Calculated properties

Q: What does r²SCAN give for LiAuZn2 in Fm-3m?
A: The net transport spin polarization along the majority-spin direction is 0.00 %, the ωp,min over all directions is 8.98 eV, the largest principal value of the plasma frequency tensor is 8.98 eV, the resistivity × mean free path (ρλ) is 8.5 10⁻¹⁶ Ω m², the resistivity–mean free path product along the most favorable axis is 8.5 10⁻¹⁶ Ω m² and the worst-axis ρλ product is 8.5 10⁻¹⁶ Ω m².

Task: estimate the r²SCAN result for tetragonal Sr2AgCu2V3O12 in #88 (remark: the magnetic order is undecided).
Answer: largest local moment 0.68 Bohr magnetons, net magnetization 0.00 T and energetic preference for ferromagnetism over the lowest-lying alternative ordering 0.0 meV per magnetic atom